Calculated properties

Within r²SCAN, Pmc21 MgZnO$_{2}$ doped with 1.3×10^21 cm^-3 Sb on Mg sites (6.25% substitution) (ordered alloy, periodic array of neutral dopants, at the undoped r2SCAN lattice, site symmetry m, no spin-orbit coupling) (remark: not checked against measurements; another form is close in energy, and other methods may prefer it; the mass is rough, as the band is strongly mixed) is found to have a band velocity at the Fermi surface normalized to the undoped band's (corrected for the dopant array's band folding) of 0.73.